We ran WC on InAl2AsSb2 [Imm2] and found that its mean electron effective mass is 0.05 electron masses.

When the aluminum yttrium bismuth oxide Al₂YBiO₆ [Cm, no. 8] is calculated with MS1, the mean electron effective mass is 0.52 electron masses.

We ran HSE06 hybrid DFT on K1 Mg1 Rb1 Sn1 Te4 [I222, no. 23] and found that its mean electron effective mass is 0.40 electron masses.

When a 2D sheet of magnesium manganese oxide MgMn₂O₈ [P-3m1, no. 164] (thickness of 3 layers) is calculated with rVV10 (remark: doubtful), the mean electron effective mass is 3.79 electron masses.

We ran r2SCAN meta-GGA on the sodium iridium sulfide NaIrS₂ [P-3m1, no. 164] and found that its mean electron effective mass is 0.41 electron masses.

We ran rVV10 on Cl4 Ga1 O1 Ta1 [C2, no. 5] and found that its mean electron effective mass is 1.04 electron masses.

We ran DFT (PBEsol) on ordered RbO₂I₀.₇₅Cl₀.₂₅ [Imm2, no. 44] and found that its mean electron effective mass is 0.48 electron masses.

We ran DFT-LDA on a 2D sheet of ordered In₀.₂₅Ga₀.₇₅Se₀.₇₅S₀.₂₅ [Pm, no. 6] (thickness of 2 layers) and found that its mean electron effective mass is 0.16 electron masses.

When a 2D sheet of C1 Si1 [R3m, no. 160] (thickness of 3 layers) is calculated with HSE06 hybrid DFT, the mean electron effective mass is 0.41 electron masses.

We ran HSE06 hybrid DFT on Al2 As4 B4 P1 Sb1 [Cm, no. 8] (remark: doubtful) and found that its mean electron effective mass is 0.33 electron masses.

We ran BEEF-vdW on ordered BaAgCuSe₀.₅S₁.₅ [Cm, no. 8] (remark: doubtful) and found that its mean electron effective mass is 0.77 electron masses.

We ran optPBE-vdW on Lu1 Na1 Po2 [R-3m, no. 166] and found that its mean electron effective mass is 0.46 electron masses.

We ran DFT-LDA on Al2 As1 B3 P4 [R3m, no. 160] and found that its mean electron effective mass is 0.37 electron masses.

We ran r2SCAN meta-GGA on the strontium magnesium oxide SrMg₅O₆ [C2/m, no. 12] and found that its mean electron effective mass is 0.35 electron masses.

We ran MGGAC on S5 Te1 Zr3 [P31m, no. 157] and found that its mean electron effective mass is 0.69 electron masses.

When Ba2TeH2 [I4/mmm] is calculated with vdW-DF3-opt2, the mean electron effective mass is 0.43 electron masses.